DFT results

The reaction Ru(cymene)(chd) → Ru(cymene)* + chd (Ru(cymene)(chd) = (1,3-cyclohexadiene)(p-cymene)ruthenium) on amorphous Si$_3$N$_4$ with surface densities of 4.3 NH$_2$ and 4.3 NH per nm² (lateral cell area: 1.16 nm²) was studied in r²SCAN+rVV10 (remark: not checked against measurements; its edge-sharing tetrahedra may be unusually reactive; one patch of a glass that a learned potential made; the slab has a lower form), where its reaction energy (from the separated reactants to the adsorbed products) equals 1.96 eV, its reaction energy (from the separated reactants to the separated products) equals 2.42 eV, its reaction energy (from the separated reactants to the separated products, with the surface annealed) equals 1.53 eV and its desorption energy of the gaseous product equals 0.46 eV.
Within rev-vdW-DF2, an adatom of Hf on free-standing monolayer 1T-SnS2 (remark: depends on the cell's size; a carrier spreads over the cell; the same atoms are lower as another defect; such values missed their lab check) is found to have a transition level above valence band (+1/0) of 0.99 eV, a transition level below conduction band (+1/0) of 0.49 eV, a transition level relative to the vacuum level (+1/0) of -5.95 eV, a transition level above valence band (0/-1) of 2.14 eV, a transition level below conduction band (0/-1) of -0.66 eV and a transition level relative to the vacuum level (0/-1) of -4.80 eV.